DFT results

1. monoclinic Nb2AsP in Pc: SevenNet-l3i5 (machine-learned potential) alloy formation enthalpy from the I41md parent compounds NbP and NbAs -0.461 meV per atom
2. α-quartz SiO2 in P3_121, (0001) facet, 5.5 Å film: HSE06+D3(BJ) E_vac − E_CBM 4.33 eV; vs observed: SiO2 (amorphous): electron affinity 0.9 eV (300 K, approximate)
3. tetragonal Na3AsS4 in P-42_1c: PET-OMat-S+D3(BJ) (machine-learned potential) C11 48.04 GPa, C12 7.04 GPa, C13 9.49 GPa, C33 39.95 GPa, C44 -14.70 GPa, max. Γ phonon freq. (computed cell) 412.0 cm⁻¹
4. rock-salt LuSe in Fm-3m, (110) surface, 11.9 Å film: PET-OMat-S (machine-learned potential) surface energy γ 0.59 J/m²
5. Mo3Se2STe3, sheet: DFT (r2SCAN) (remark: doubtful) E_vac − E_CBM 3.98 eV
6. tetragonal HfZr3O8 in P-42m, neutral Zr vacancy (VZr) (site 1 of 2), 24-atom cell: DFT (LDA) theoretical maximum gap around the Fermi energy 3.109 eV, theoretical energy separation between the highest filled and lowest empty states 0.000 eV
7. CsCl-type FeRh, (110) facet, 12.8 Å film: DFT-PBE theoretical bandgap 0.00 eV
8. cubic NiAg3 in Pm-3m, (111) facet, 9.0 Å film: DFT-PBE (remark: doubtful) DOS near EF (about ±0.2 eV) 0.541 states/eV per atom